## α-quartz SiO2 (P3221), F on O's site, net spin 0 μB at charge +1 and 1 μB at charge 0
DFT-HSE06 results
remark: one charge is never the lowest (negative U); one vibration describes it poorly; from an extrapolated curve; such values missed their lab check
Huang Rhys factor (charge 0, from the geometry of charge +1): 82

## rock salt Al0.75Sc0.25N with Y on 12.5% of the cation sites, stress-free, one quasi-random Al30Sc12Y6N48 cell
DFT-r2SCAN results
remark: the same calculation in r2SCAN+rVV10 missed its lab check
energy relative to the wurtzite phase: 221.3 meV per formula unit

## (Be, Sn)-codoped w-AlN with Be on 8.33% and Sn on 8.33% of cation sites, stress-free, one quasi-random Al40Be4Sn4N48 cell
DFT-PBEsol results
remark: the same calculation in r2SCAN+rVV10 missed its lab check
optical permittivity perpendicular to c: 4.87
optical permittivity along c: 5.19

## AlPd (P213), (210)-oriented surface, outer planes as cut: AlPd/AlPd/Pd/Al at depths of 0.0/1.5/1.7/1.8 Å
optB88-vdW//rev-vdW-DF2 results
remark: not checked against measurements
work function: 4.45 eV

## a-In–Ga–Zn–O with cation ratio In:Ga:Zn = 1:1:2, O atom (bonded to 1 In and 3 Zn; 3.83 Å from the defect) at an O vacancy (charge +2; the missing O was bonded to 1 In and 3 Zn; nearest metals Zn at 2.0 Å, Zn at 2.0 Å, Zn at 2.3 Å, In at 2.4 Å and In at 3.3 Å)
HSE06 on r2SCAN geometries results
remark: such values missed their lab check; a learned potential made the glass; includes a lasting rearrangement of the glass
quadrupole coupling C_Q of ¹⁷O: 2.25 MHz

## β-Si3N4(0001) terminated with 6.0 NH2 and 6.0 NH groups per nm², reaction N-H* + N-SiH(NMe2)2* → (N)2SiH(NMe2)* + HNMe2 (later ligand exchange; following N-H* + SiH(NMe2)3 → N-SiH(NMe2)2* + HNMe2; the grafted Si is bonded to one NH of the surface), 1.50 nm² cell
ωB97M-V//r2SCAN+rVV10 with a CCSD(T) cluster correction results
remark: not checked against measurements; may be largely strain
reaction energy (to the separated products): 1.40 eV
reaction energy (to the adsorbed products, before desorption): 1.11 eV
desorption energy of the gaseous product: 0.29 eV

## monoclinic HfO2, interstitial Ta, net spin 1 μB at charge 0 and 0 μB at charge -1
DFT-r2SCAN results
mass-weighted displacement ΔQ between the charge states (0/-1): 1.99 amu^½ Å
largest displacement of an atom between the charge states (0/-1): 0.09 Å

## R3m-phase InGaZnO4 doped on the Zn site at Ta/(Ta + Zn) = 25 at.% (3.1×10²¹ Ta atoms/cm³), crystal with Ga and Zn in separate layers, periodic array of neutral dopants, at the undoped r2SCAN lattice, site symmetry m, no spin-orbit coupling
DFT-r2SCAN results
remark: not checked against measurements; another form is close in energy, and other methods may prefer it
Fermi level above the conduction band edge (undoped host with as many electrons in rigid bands): 2.683 eV
density of states at the Fermi level (undoped host with as many electrons in rigid bands): 5.6e+21 per eV per cm³

## gaseous HOCl⁺, doublet, cation of: hypochlorous acid
ωB97X-D3(BJ) results
harmonic wavenumber (mode 1 of 3 in ascending order): 991 cm-1
harmonic wavenumber (mode 2 of 3 in ascending order): 1275 cm-1
harmonic wavenumber (mode 3 of 3 in ascending order): 3516 cm-1

## SiBrCl3* on Si-terminated TiSi(210) (cell axes b < c < a)
rev-vdW-DF2 results
remark: this method missed its lab check on binding energies
harmonic free energy of adsorption at 10 Pa (200 °C): 0.59 eV
harmonic free energy of adsorption at 10 Pa (300 °C): 0.84 eV
harmonic free energy of adsorption at 10 Pa (400 °C): 1.08 eV

## the gas-phase dissociative ionization e⁻ + Ti(vinyl)4 → Ti(vinyl)3⁺ + C2H3 + 2 e⁻
r2SCAN-D4//ωB97X-D3(BJ) results
remark: not checked against measurements
thermochemical threshold energy at 0 K: 8.58 eV

## aqueous [NbO(C6H4O2)(OH)2(H2O)]⁻, distorted octahedral, singlet, ligand bound by 2 phenolic O; ligand, in any protonation state: catecholate
B3LYP-D4/C-PCM with no outer waters results
bond length from Nb to the ligand's phenolic O: 2.071 Å
bond length from Nb to oxo: 1.753 Å
bond length from Nb to hydroxide: 1.974 Å
bond length from Nb to water: 2.535 Å

## ordered Hf0.5Zr0.5O2 (Pc), interstitial Al, an ordered alloy, in the lowest form on its migration path
DFT-PBEsol results
remark: a rival form or path lies close; not checked against measurements
lowest principal value of the elastic dipole (positive if it expands the crystal) (charge +3, Fermi level at the valence band top): 10.6 eV
middle principal value of the elastic dipole (positive if it expands the crystal) (charge +3, Fermi level at the valence band top): 15.2 eV
highest principal value of the elastic dipole (positive if it expands the crystal) (charge +3, Fermi level at the valence band top): 35.1 eV

## Si(100)(2×1) with two F atoms per dimer (one on each Si), etch step (*Ge)2(*GeF)SiF + HF(g) → (*Ge)(*GeF)SiF2 + *GeH (HF breaking the Si-Ge back bond; Ge in place of three of the site's Si neighbours), 1.18 nm² cell
transition-state theory on HSE06-D3(BJ)//r2SCAN+rVV10 with a ωB97M-V cluster correction results
remark: r2SCAN+rVV10 missed its lab check on barriers
log10 of the rate of crossing the barrier in s⁻¹ (from the gas at 1 Torr, per free site, 25 °C): -18.0
log10 of the rate of crossing the barrier in s⁻¹ (from the gas at 1 Torr, per free site, 250 °C): -9.1
log10 of the rate of crossing the barrier in s⁻¹ (from the gas at 1 Torr, per free site, 600 °C): -4.2
log10 of the rate constant of crossing the barrier in s⁻¹ (from the adsorbed state, 25 °C): -14.0
log10 of the rate constant of crossing the barrier in s⁻¹ (from the adsorbed state, 250 °C): -2.9
log10 of the rate constant of crossing the barrier in s⁻¹ (from the adsorbed state, 600 °C): 2.9

## O–Hg pair (neutral atoms, isolated), lowest electronic state found, positive if the Hg end is positive
scalar-relativistic r2SCAN results
dipole moment (1.1 Å apart): -0.29 D
dipole moment (1.2 Å apart): 0.70 D
dipole moment (1.3 Å apart): 1.62 D
dipole moment (1.4 Å apart): 2.42 D
dipole moment (1.5 Å apart): 3.09 D
dipole moment (1.6 Å apart): 3.64 D

## gas-phase reaction SiH2Cl2 + H2O → SiH2Cl(OH) + HCl
transition-state theory on ωB97M(2)//PBE0-D3(BJ) results
remark: not checked against measurements; the barrier from the reactants' complex may be much higher
log10 of the rate per molecule in s⁻¹ under 100 Pa of the co-reactant (200 °C): -4.5
log10 of the rate per molecule in s⁻¹ under 100 Pa of the co-reactant (300 °C): -3.2
log10 of the rate per molecule in s⁻¹ under 100 Pa of the co-reactant (400 °C): -2.3

## amorphous InGaZnO4, O atom (bonded to 2 In and 1 Ga; 3.62 Å from the defect) at an O vacancy holding one H (charge +1; as H on metal; the missing O was bonded to 2 In and 1 Zn; nearest metals In at 2.0 Å, In at 2.2 Å, Zn at 2.6 Å, Ga at 3.4 Å and Ga at 3.6 Å)
HSE06 on r2SCAN geometries results
remark: such values missed their lab check; a learned potential made the glass; includes a lasting rearrangement of the glass
quadrupole coupling C_Q of ¹⁷O: 6.30 MHz

## BiCl3 adsorbed on bare Cu(111), coverage 1.14 per nm², intact
r2SCAN+rVV10 results
remark: at best metastable, as a reacted form is lower in r2SCAN+rVV10
deformation energy of the surface: 0.05 eV
deformation energy of the adsorbate: 0.38 eV
interaction energy of the deformed adsorbate and surface: -1.18 eV
nonlocal dispersion term of the adsorption energy: -0.55 eV
zero-point energy change on adsorption: -0.01 eV
highest harmonic wavenumber of the adsorbate: 235 cm-1

## Cl replacing Al at the coincidence interface between NiAl(110) and Ru(0001), one solute atom per 0.93 nm², matched at 8:15 surface cells, rotated by 30°, Ru strained by -0.2% and -2.2%
DFT-PBEsol results
remark: the same calculation in r2SCAN missed its lab check; an idealized interface, with no sites tried inside the Ru; the conductor would break within itself first
Rice-Wang change in the work of separation per solute atom (negative if embrittling) (solute on the NiAl fracture surface): -2.87 eV

## gaseous VH4⁺, triplet, rearranged, cation of: vanadium tetrahydride
B2GP-PLYP-D3(BJ)//ωB97X-D3(BJ) results
remark: the singlet is spin-contaminated, so the true gap may differ much; spin-contaminated
electronic energy of the singlet relative to the triplet: 0.36 eV

## wurtzite GaN alloyed with In at 8.33% of the cation sites, stress-free, one quasi-random Ga44In4N48 cell, single domain
DFT (LDA) results
remark: not checked against measurements
piezoelectric constant e33: 0.86 C/m²
piezoelectric constant e31: -0.48 C/m²
piezoelectric constant e15: -0.33 C/m²
piezoelectric constant e31,f of a clamped film: -0.71 C/m²

## a-In–Ga–Zn–O with cation ratio In:Ga:Zn = 10:1:1, Zn atom (bonded to 4 O; 3.44 Å from the defect) at interstitial H (charge -1; as a hydroxyl; nearest metals In at 2.5 Å, In at 2.6 Å, In at 2.8 Å, In at 2.8 Å and Zn at 3.4 Å)
DFT-r2SCAN results
remark: not checked against measurements; a learned potential made the glass; it may ionize in a larger cell; metals trap two of the electrons, and in HSE06 such forms are almost never as stable as charge +1; without the cell's charged background, about 0.2 eV higher per unit of positive charge; with the core hole its sign may differ
initial-state Zn 1s binding-energy shift (relative to its element's mean in the defect-free film): 0.31 eV
initial-state Zn 1s binding-energy shift (relative to the same atom without the defect): 0.03 eV

## polar o-ZrO2 with 3.12% of the cations replaced by Mg and 1.56% of the O sites left vacant as compensation, (111) film at +1% biaxial strain, one quasi-random Zr31MgO63 cell, uniform polarization reversal with oxygen crossing the cation planes, through Pbcm
DFT-r2SCAN results
remark: the same calculation in r2SCAN+rVV10 missed its lab check; real films switch at far lower fields
intrinsic coercive field from the path's steepest slope (forward): 15.3 MV/cm
intrinsic coercive field from the path's steepest slope (backward): 14.4 MV/cm

## amorphous In-Ga-Zn oxide (In:Ga:Zn = 2:1:2), O atom (neighbours Ga at 1.87 Å (which has 4 O), Zn at 2.07 Å (5 O), Zn at 2.10 Å (4 O), In at 2.36 Å (5 O); 3.22 Å from the defect) at an O vacancy holding two H (charge 0; as two H on metals; the missing O was bonded to 3 In and 1 Ga; nearest metals Ga at 1.9 Å, In at 2.3 Å, In at 2.6 Å, In at 2.6 Å and Ga at 3.3 Å)
DFT-r2SCAN results
remark: not checked against measurements; a learned potential made the glass; with the core hole its sign may differ
initial-state O 1s binding-energy shift (relative to its element's mean in the defect-free film): -0.01 eV
initial-state O 1s binding-energy shift (relative to the same atom without the defect): 0.51 eV

## free-standing single layer of 1T-PtSe2 with one adsorbed hafnium atom
dielectric-dependent range-separated hybrid r2SCAN results
remark: depends on the cell's size; the same atoms are lower as another defect; such values missed their lab check
transition level above valence band (0/-1): 2.07 eV
transition level below conduction band (0/-1): 0.41 eV
transition level relative to the vacuum level (0/-1): -4.38 eV

## clean Si(001)-2x1 with its in-plane lattice constant changed by −3.0%, neutral Ge atom on Si's site, 2.22 nm² cell
r2SCAN+rVV10 results
mean length of the Ge atom's bonds to the host (in the top atomic layer): 2.44 Å
mean length of the Ge atom's bonds to the host (in the second atomic layer): 2.39 Å
mean length of the Ge atom's bonds to the host (in the third atomic layer (between the dimer rows)): 2.38 Å
mean length of the Ge atom's bonds to the host (in the third atomic layer (under a dimer row)): 2.38 Å
mean length of the Ge atom's bonds to the host (in the fourth atomic layer (between the dimer rows)): 2.38 Å
mean length of the Ge atom's bonds to the host (in the fourth atomic layer (under a dimer row)): 2.35 Å

## the reaction C2H4* → CH2CH* + H* on Si-terminated tetragonal WSi2(112)
harmonic transition-state theory on optB88-vdW//rev-vdW-DF2 results
remark: the same calculation in rev-vdW-DF2 missed its lab check on barriers
log10 of the forward rate constant in s⁻¹ (200 °C): 1.3
log10 of the forward rate constant in s⁻¹ (300 °C): 3.3
log10 of the forward rate constant in s⁻¹ (400 °C): 4.7
log10 of the backward rate constant in s⁻¹ (300 °C, per site at unit coverages): 3.5
log10 of the reaction probability per collision from the gas (300 °C): -2.4

## bare TiN(100), C atom (bonded to 2 H, C and Si) of intact adsorbed Si(nPr)Cl3, coverage 0.86 per nm²
r2SCAN on r2SCAN+rVV10 geometries results
remark: at best metastable, as a reacted form is lower; a bond of the surface opens
Bader charge of C (ground state): -0.66 e

## Al(C7H13N)Cl2H (solid, SMILES for C7H13N: C1CN2CCC1CC2), molecular crystal, space group P21/c, hypothetical packing copied from the Ga analogue
r2SCAN+rVV10//rev-vdW-DF2 results
remark: the same calculation in rev-vdW-DF2 missed its lab check on differences between like compounds
static sublimation energy (no vibrations): 110.9 kJ/mol
sublimation enthalpy at 298 K: 106.4 kJ/mol

## α-Al2O3, pair made of a F-for-O substitution and interstitial H, charge -1, spin 1/2, about C1 symmetry, nucleus: Al with 6 O at 1.79 to 2.00 Å, 3.22 Å from the atom with the most spin
r2SCAN on HSE06 geometries results
remark: this charge is never the stable one
quadrupole coupling eQVzz/h of ²⁷Al: -6.22 MHz
net spin on the atom (in its Voronoi cell): 0.010 electrons

## product complex of the gas-phase protolysis Rh(CH2CHCH2)3 + HN(CH3)2 → Rh(CH2CHCH2)2(N(CH3)2) + CH3CHCH2, singlet
ωB97X-D3(BJ) results
H-C distance (bond that the reaction forms): 1.10 Å
H-C Mayer bond order (bond that the reaction forms): 0.95

## Nb–La pair (neutral atoms, isolated), lowest electronic state found
scalar-relativistic r2SCAN results
energy of the next electron configuration found above the lowest (1.4 Å apart): 0.08 eV
energy of the next electron configuration found above the lowest (1.5 Å apart): 0.51 eV
energy of the next electron configuration found above the lowest (1.6 Å apart): 0.57 eV
energy of the next electron configuration found above the lowest (1.8 Å apart): 0.53 eV
energy of the next electron configuration found above the lowest (2 Å apart): 0.44 eV
energy of the next electron configuration found above the lowest (2.2 Å apart): 0.03 eV